amorphous ternary oxide containing gallium and zinc in a mole ratio of 2 to 1, Zn atom (bonded to 3 O; to 4 O without the defect; 1.75 Å from the defect) at an O vacancy (charge 0; the missing O was bonded to 2 Ga and 1 Zn; nearest metals Ga at 1.6 Å, Zn at 1.8 Å, Ga at 2.3 Å, Ga at 2.5 Å and Zn at 3.4 Å)
functional: LAK on r2SCAN geometries
remark: such values missed their lab check; a learned potential made the glass
nuclear quadrupole coupling constant C_Q of ⁶⁷Zn: 11.3 MHz

clean Ir(111), surface Ir atom (bonded to H and 9 Ir; 0.1 Å above the adsorbate-free surface's top heavy atom) beside intact adsorbed AlHMe2, coverage 0.98 per nm²
functional: PBEsol ΔSCF on r2SCAN+rVV10 geometries
remark: its lab check passed, but had no case like this; at best metastable, as a reacted form is lower
BE(Ir 4f7/2) relative to the Fermi edge with single-line experimental calibration: 60.52 eV
ΔBE(Ir 4f7/2) vs. the substrate peak: -0.28 eV

clean m-ZrO2(-111), ligand transfer O* + BBr3 → O-BBr2* + Br*, which hands Br to a top Zr atom (originally bonded to 6 O), 1.33 nm² cell
functional: r2SCAN+rVV10
remark: the ligand ends on another atom
Br-Zr separation in the product between the intended bonding partners: 5.46 angstrom
bond distance of the new B–O bond in the final state: 1.31 angstrom

clean Al(111), surface Al atom (bonded to H and 9 Al; 0.2 Å above the adsorbate-free surface's top heavy atom) beside the adsorbed product of the step NH2* → NH* + H* (earlier: NH2 is adsorbed alone), coverage 0.91 per nm²
functional: r2SCAN on r2SCAN+rVV10 geometries
remark: the product may have lower forms
Al Bader charge (ground state): 0.77 e
Q_Bader of Al (final state, incl. core-hole charge): -0.62 e

gaseous Ni(CO)2(py), name: dicarbonyl(pyridine)nickel
functional: G0W0@ωB97X-D3(BJ)//ωB97X-D3(BJ)
remark: not checked against measurements
electron binding energy of occupied level 13, numbered downward from the highest with degenerate levels taken together: 15.3 eV
electron binding energy of occupied level 14, numbered downward from the highest with degenerate levels taken together: 15.6 eV
electron binding energy of occupied level 15, numbered downward from the highest with degenerate levels taken together: 16.9 eV
electron binding energy of occupied level 16, numbered downward from the highest with degenerate levels taken together: 16.9 eV
electron binding energy of occupied level 17, numbered downward from the highest with degenerate levels taken together: 17.9 eV
electron binding energy of occupied level 18, numbered downward from the highest with degenerate levels taken together: 18.1 eV

SiMe3Cl adsorbed on α-quartz SiO2(0001) with 9.7 F per nm², coverage 0.70 per nm², intact
functional: RPBE-D3//r2SCAN+rVV10
remark: not checked against measurements
adsorption energy (negative if bound): -0.28 eV

wurtzite AlN [P63mc], C on N's site next to interstitial H, charge +1, Cs symmetry, local vibrational mode: the highest of 2, mainly a stretch of C-H
functional: r²SCAN
fraction of the mode's kinetic energy localized on the defect's H atom: 0.92
fraction of the mode's kinetic energy localized on the defect's C atom: 0.08
polar angle θ of the displacement relative to c (defect H): 73 deg

reaction Ru(chd)(CO)3* → Ru(chd)(CO)2* + CO* on Al-terminated RuAl(100) precovered with 16.1 H per nm², 1.61 nm² cell, chd: 1,3-cyclohexadiene
functional: harmonic transition-state theory on optB88-vdW//rev-vdW-DF2
remark: the same calculation in rev-vdW-DF2 missed its lab check on clean surfaces' barriers; the saddle has no imaginary mode on a rigid slab; the saddle is mainly another motion than the bond's breaking; may be too fast, as any rise to the separated fragments isn't counted
base-10 logarithm of the forward reaction rate constant in s⁻¹ at 200 °C: 6.3
base-10 logarithm of the forward reaction rate constant in s⁻¹ at 300 °C: 7.2
base-10 logarithm of the forward reaction rate constant in s⁻¹ at 400 °C: 7.8
log10 γ (reaction probability per gas-phase collision with the surface, no blocking by the layer, 300 °C): 0.0